DFT results

## clean Ru(0001) surface, reaction Ru(tmm)(CO)3 → Ru(tmm)(CO)3* (between the inhibitors; Ru(tmm)(CO)3 = tricarbonyl(trimethylenemethane)ruthenium) at a full inhibitor layer of FC6H4NH2 (bound by FC6H4NH2 → C6H5NF* + ½ H2; 2.5 per nm²), less one molecule per cell,, supercell area 1.57 nm², p<sub>gas</sub> = 10 Pa
transition-state theory on rev-vdW-DF2//r²SCAN+rVV10 results
remark: not checked against measurements; from a constrained structure, not a true saddle; the top may be a constrained point on the way into the layer; with estimated vibrations
log10 of the rate constant from the adsorbed state in s⁻¹ at 250 °C: 7.4